DFT results

HSE06 ΔSCF on r2SCAN geometries run on a-InGaZnO4 obtained at a quenching rate of 3 K ps⁻¹, O atom (neighbours Ga at 1.78 Å (which has 4 O), Zn at 1.98 Å (4 O), In at 2.08 Å (6 O); 3.25 Å from the defect) at an O vacancy holding one H (charge -1; as H on metal; the missing O was bonded to 2 Ga and 2 Zn; nearest metals Zn at 1.3 Å, Zn at 1.6 Å, Ga at 2.3 Å, In at 2.8 Å and Ga at 3.2 Å) (remark: not checked against measurements; a learned potential made the glass; it may ionize in a larger cell; metals trap two of the electrons, and in HSE06 such forms are almost never as stable as charge +1; without the cell's charged background, about 0.2 eV higher per unit of positive charge) finished: E_B(O 1s) − ⟨E_B(O 1s, defect-free film)⟩ = -0.56 eV